Computed values

We ran r2SCAN+U on CaFeSn2O6 [P42/nmc] and found that its n(Fe 3d) per atom summed over filled states is 6.1, its centroid of the occupied Fe 3d PDOS (E_VBM = 0) is -3.48 eV, its n(Sn 5s) per atom summed over filled states is 0.6, its centroid of the occupied Sn 5s PDOS (E_VBM = 0) is -8.00 eV, its n(Sn 5p) per atom summed over filled states is 0.9 and its centroid of the occupied Sn 5p PDOS (E_VBM = 0) is -5.38 eV.
When zinc blende GaSb [F-43m] is calculated with r2SCAN+rVV10, the n(Ga 4s) per atom summed over filled states is 1.1, the centroid of the occupied Ga 4s PDOS (E_VBM = 0) is -7.04 eV, the n(Ga 4p) per atom summed over filled states is 2.0, the n(Sb 5s) per atom summed over filled states is 1.4, the centroid of the occupied Sb 5s PDOS (E_VBM = 0) is -9.71 eV and the n(Sb 5p) per atom summed over filled states is 3.4.
When NiCoAs2S2 [P21] is calculated with r2SCAN, the n(As 4p) per atom summed over filled states is 3.3, the As 4p-band center vs. EF (occupied states) is -4.12 eV, the n(S 3p) per atom summed over filled states is 4.5 and the S 3p-band center vs. EF (occupied states) is -4.77 eV.
We ran r2SCAN on NiSb2Y2 [P63/mmc] and found that its n(Y 4d) per atom summed over filled states is 2.0, its n(Ni 3d) per atom summed over filled states is 9.0, its Ni 3d-band center vs. EF (occupied states) is -1.51 eV, its n(Sb 5s) per atom summed over filled states is 1.5, its Sb 5s-band center vs. EF (occupied states) is -9.72 eV and its n(Sb 5p) per atom summed over filled states is 3.9.
When Pd2Ag5Au4 [P2/m] is calculated with r2SCAN, the n(Pd 4d) per atom summed over filled states is 9.5, the Pd 4d-band center vs. EF (occupied states) is -2.26 eV, the n(Ag 4d) per atom summed over filled states is 9.9, the Ag 4d-band center vs. EF (occupied states) is -4.54 eV, the n(Au 5d) per atom summed over filled states is 9.8 and the Au 5d-band center vs. EF (occupied states) is -4.23 eV.
We ran r2SCAN+U on Fe6O15Sr4Y2 [Fmm2] and found that its n(Y 4d) per atom summed over filled states is 1.2, its centroid of the occupied Y 4d PDOS (E_VBM = 0) is -4.74 eV, its n(Fe 3d) per atom summed over filled states is 5.9, its centroid of the occupied Fe 3d PDOS (E_VBM = 0) is -5.55 eV, its n(O 2p) per atom summed over filled states is 5.2 and its centroid of the occupied O 2p PDOS (E_VBM = 0) is -3.84 eV.
We ran r2SCAN on As2KRh2 [I4/mmm] and found that its n(K 3p) per atom summed over filled states is 6.0, its K 3p-band center vs. EF (occupied states) is -15.34 eV, its n(Rh 4d) per atom summed over filled states is 8.2, its Rh 4d-band center vs. EF (occupied states) is -3.50 eV, its n(As 4s) per atom summed over filled states is 1.7 and its As 4s-band center vs. EF (occupied states) is -11.96 eV.
We ran r2SCAN on PtY4 [I4/m] and found that its n(Y 4d) per atom summed over filled states is 2.0, its Y 4d-band center vs. EF (occupied states) is -1.49 eV, its n(Pt 5d) per atom summed over filled states is 9.0 and its Pt 5d-band center vs. EF (occupied states) is -3.72 eV.
When Al2Sn2Y [Cmcm] is calculated with r2SCAN, the n(Y 4d) per atom summed over filled states is 2.4, the Y 4d-band center vs. EF (occupied states) is -2.66 eV, the n(Al 3p) per atom summed over filled states is 2.0, the Al 3p-band center vs. EF (occupied states) is -4.31 eV, the n(Sn 5s) per atom summed over filled states is 1.4 and the Sn 5s-band center vs. EF (occupied states) is -7.31 eV.
We ran r2SCAN on YTiNi2 [P4/mmm] and found that its n(Y 4d) per atom summed over filled states is 2.3, its Y 4d-band center vs. EF (occupied states) is -2.01 eV, its n(Ti 3d) per atom summed over filled states is 2.9, its Ti 3d-band center vs. EF (occupied states) is -2.25 eV, its n(Ni 3d) per atom summed over filled states is 8.8 and its Ni 3d-band center vs. EF (occupied states) is -2.14 eV.
When LaZrGa3 [Cmcm] is calculated with r2SCAN, the n(Ga 4s) per atom summed over filled states is 1.0, the Ga 4s-band center vs. EF (occupied states) is -6.63 eV, the n(Ga 4p) per atom summed over filled states is 2.3 and the Ga 4p-band center vs. EF (occupied states) is -2.40 eV.
When IrMgNiSn [F-43m] is calculated with r2SCAN, the n(Ni 3d) per atom summed over filled states is 9.1, the Ni 3d-band center vs. EF (occupied states) is -1.84 eV, the n(Ir 5d) per atom summed over filled states is 8.5, the Ir 5d-band center vs. EF (occupied states) is -2.97 eV, the n(Sn 5s) per atom summed over filled states is 1.4 and the Sn 5s-band center vs. EF (occupied states) is -8.98 eV.
When LaPt3Al2 [Cmcm] is calculated with r2SCAN, the n(La 5d) per atom summed over filled states is 1.9, the La 5d-band center vs. EF (occupied states) is -2.88 eV, the n(La 4f) per atom summed over filled states is 0.2, the La 4f-band center vs. EF (occupied states) is -2.28 eV, the n(Pt 5d) per atom summed over filled states is 9.1 and the Pt 5d-band center vs. EF (occupied states) is -3.52 eV.
When Cd3F12Rb2Zn [R-3m] is calculated with r2SCAN, the n(Rb 4p) per atom summed over filled states is 6.0, the Rb 4p-band center vs. EF (occupied states) is -7.94 eV, the n(Cd 4d) per atom summed over filled states is 9.8, the Cd 4d-band center vs. EF (occupied states) is -5.29 eV, the n(Zn 3d) per atom summed over filled states is 9.7 and the Zn 3d-band center vs. EF (occupied states) is -4.39 eV.
We ran r2SCAN on MgRh5V4 [P4/mmm] and found that its n(V 3d) per atom summed over filled states is 3.8, its V 3d-band center vs. EF (occupied states) is -2.25 eV, its n(Rh 4d) per atom summed over filled states is 8.3 and its Rh 4d-band center vs. EF (occupied states) is -3.15 eV.
We ran r2SCAN on Co8Pd [I4/mmm] and found that its n(Co 3d) per atom summed over filled states is 7.7, its Co 3d-band center vs. EF (occupied states) is -2.87 eV, its n(Pd 4d) per atom summed over filled states is 9.3 and its Pd 4d-band center vs. EF (occupied states) is -3.99 eV.
We ran r2SCAN on Bi5K3O24P6 [C2/c] and found that its n(K 3p) per atom summed over filled states is 6.0, its centroid of the occupied K 3p PDOS (E_VBM = 0) is -11.59 eV, its n(Bi 6s) per atom summed over filled states is 1.9, its centroid of the occupied Bi 6s PDOS (E_VBM = 0) is -7.83 eV, its n(Bi 6p) per atom summed over filled states is 1.2 and its centroid of the occupied Bi 6p PDOS (E_VBM = 0) is -4.38 eV.
We ran r2SCAN on Zn9Ga2Al [P4/mmm] and found that its n(Zn 3d) per atom summed over filled states is 10, its Zn 3d-band center vs. EF (occupied states) is -7.91 eV, its n(Ga 4s) per atom summed over filled states is 1.7, its Ga 4s-band center vs. EF (occupied states) is -6.55 eV, its n(Ga 4p) per atom summed over filled states is 3.3 and its Ga 4p-band center vs. EF (occupied states) is -4.05 eV.
When TiF3 [Cmmm] is calculated with r2SCAN+U, the n(Ti 3d) per atom summed over filled states is 1.9, the centroid of the occupied Ti 3d PDOS (E_VBM = 0) is -3.75 eV, the n(F 2p) per atom summed over filled states is 5.6 and the centroid of the occupied F 2p PDOS (E_VBM = 0) is -5.95 eV.
We ran r2SCAN on Ag8CuGa2 [C2/m] and found that its n(Ga 4p) per atom summed over filled states is 2.5 and its Ga 4p-band center vs. EF (occupied states) is -3.54 eV.
We ran r2SCAN+rVV10 on C22H28N2O6 [P-1] and found that its n(C 2p) per atom summed over filled states is 2.8, its centroid of the occupied C 2p PDOS (E_VBM = 0) is -5.10 eV, its n(H 1s) per atom summed over filled states is 0.6, its centroid of the occupied H 1s PDOS (E_VBM = 0) is -6.07 eV, its n(O 2p) per atom summed over filled states is 4.6 and its centroid of the occupied O 2p PDOS (E_VBM = 0) is -3.61 eV.
We ran r2SCAN on PdPt4Sb3Sr2 [P-4m2] and found that its n(Sb 5p) per atom summed over filled states is 3.6 and its Sb 5p-band center vs. EF (occupied states) is -3.94 eV.
When Ni8Pt2Ge [C2/m] is calculated with r2SCAN, the n(Ge 4p) per atom summed over filled states is 3.2 and the Ge 4p-band center vs. EF (occupied states) is -4.97 eV.
We ran r2SCAN on HfOZr4 [C2/c] and found that its n(Hf 5d) per atom summed over filled states is 3.0, its Hf 5d-band center vs. EF (occupied states) is -1.47 eV, its n(Zr 4d) per atom summed over filled states is 3.0, its Zr 4d-band center vs. EF (occupied states) is -1.60 eV, its n(O 2p) per atom summed over filled states is 4.8 and its O 2p-band center vs. EF (occupied states) is -7.09 eV.